| formula | space group | method | remark | energy of mixing from Co2PtAl4 and Rh2PtAl4 in the R-3m structure [meV/atom] |
|---|---|---|---|---|
| Co3RhPt2Al8 | Cm | DFT-LDA | doubtful: it includes the strain energy of another functional's geometry | 5.033 |